First-principles data

Task: estimate the DFT (LDA) result for CoNiAl₂ [P4/mmm] ((001) plane strained biaxially by +3%, remaining dimensions unchanged).
Answer: density of states within about 0.2 eV of the Fermi level 0.655 states/eV per atom, mean Fermi velocity 3.518 10⁵ m/s, spin polarisation near the Fermi level 5.46 % and largest spin moment on one atom 0.244 μB

Q: What does LAK give for BiRuTi₂O₆ [R3] (remark: doubtful: it includes the strain energy of another functional's geometry)?
A: The formation energy is -2.2 eV/atom.

Task: estimate the TPSS result for NaCl-type baria.
Answer: mean electron effective mass 0.50 m_e
In the lab, BaO (phase not stated) shows an electron mass of 0.86 m_e (500 to 700 K, polaron, Hall mobility).

Q: What does DFT-PBEsol give for octalithium stannate (Li₈SnO₆) [R3̄] ((101̄0) plane strained biaxially by +2%, remaining dimensions unchanged)?
A: The mean distance to the nearest neighbour is 1.948 Å, the shortest distance from O to its first shell of neighbours is 1.896 Å and the longest distance from O to its first shell of neighbours is 2.144 Å.